{"compound": "Mg3Zn2Se2Te3", "space_group": "Imm2", "method": "PBEsol", "remark": "doubtful", "hole mass (harmonic mean over directions) [m_e]": 0.353}